{"formula": "LaRhGe (100) surface", "sg": "P2_1/c", "xc": "DFT (r2SCAN)", "work function φ [eV]": 2.88}
{"formula": "MgGa", "sg": "I41/a", "case": "(310) surface", "xc": "DFT (r2SCAN)", "work function φ [eV]": 3.84}
{"formula": "ThRh2Si2 (112) surface", "sg": "I4/mmm", "xc": "DFT (r2SCAN)", "work function φ [eV]": 4.02}
{"formula": "Ba2Pd (111) surface", "sg": "Fm-3m", "xc": "r2SCAN+rVV10", "work function φ [eV]": 2.43}
{"formula": "LaIn3 (211) surface", "sg": "Pm-3m", "xc": "DFT (r2SCAN)", "work function φ [eV]": 3.58}
{"formula": "LiBaCuGe (001) surface", "sg": "P2_1/m", "xc": "DFT (PBE)", "work function φ [eV]": 2.02}
{"formula": "ReIr (100) surface", "sg": "Pmma", "xc": "DFT (PBE)", "work function φ [eV]": 5.37}
{"formula": "LaPt3 (221) surface", "sg": "Pm-3m", "xc": "r2SCAN+rVV10", "work function φ [eV]": 3.95}
{"formula": "SrIrBe2", "sg": "R-3m", "case": "(10-17) surface", "xc": "DFT (r2SCAN)", "work function φ [eV]": 2.91}
{"formula": "LaAg2 (121) surface", "sg": "Imma", "xc": "DFT (PBE)", "work function φ [eV]": 3.26}
{"formula": "LaZrBi", "sg": "P4/nmm", "case": "(001) surface", "xc": "DFT (PBE)", "work function φ [eV]": 2.19}
{"formula": "KRu2As2 (001) surface", "sg": "I4/mmm", "xc": "r2SCAN+rVV10", "work function φ [eV]": 1.63}
{"formula": "half-Heusler YNiSb (100) surface", "case": "without spin polarization", "xc": "DFT (r2SCAN)", "work function φ [eV]": 3.34}
{"formula": "DyRuSi (101) surface", "sg": "Pnma", "xc": "DFT (r2SCAN)", "work function φ [eV]": 2.98}
{"formula": "Ca2RhSi3 (20-21) surface", "sg": "P6/mmm", "xc": "DFT (r2SCAN)", "work function φ [eV]": 3.83}
{"formula": "Ho3Ir (111) surface", "sg": "Pnma", "xc": "DFT (r2SCAN)", "work function φ [eV]": 2.96}
{"formula": "CsCl-type IrGa (100) surface", "xc": "DFT (r2SCAN)", "work function φ [eV]": 4.41}
{"formula": "FeB-type LaCu (001) surface", "xc": "DFT (r2SCAN)", "work function φ [eV]": 2.75}
{"formula": "ThSiTe", "sg": "P-3m1", "case": "(0001) surface", "xc": "r2SCAN+rVV10", "work function φ [eV]": 5.46}
{"formula": "LiRuGe", "sg": "R-3m", "case": "(0001) surface", "xc": "DFT (r2SCAN)", "work function φ [eV]": 2.72}
{"formula": "Ba2Rh", "sg": "Cmcm", "case": "(041) surface", "xc": "DFT (PBE)", "work function φ [eV]": 2.32}
{"formula": "Ni2Si (001) surface", "sg": "Pnma", "case": "without spin polarization", "xc": "DFT (r2SCAN)", "work function φ [eV]": 4.68, "measured": "Ni2Si (Pnma): work function 4.9 eV"}
{"formula": "LiSrPd4", "sg": "Cmmm", "case": "(010) surface", "xc": "DFT (LDA)", "work function φ [eV]": 2.35}
{"formula": "SrPd2As2 (103) surface", "sg": "I4/mmm", "xc": "DFT (r2SCAN)", "work function φ [eV]": 3.76}